{"compound": "silicon vacancy close to the Si(001)/Al2O3 interface", "system": "4-fold Si-coordinated site in Si, 4.6 Å away from interface 1, where the upper Si(001) face meets Al2O3", "method": "HISS", "remark": "one site in one model; a nearby site is lower; a lower state of another sort isn't counted; includes a wider rearrangement of the stack; not converged with the cell's size; the same calculation in HSE06 missed its lab check", "ε(+1/0) − E_VBM, Si [eV]": 0.12}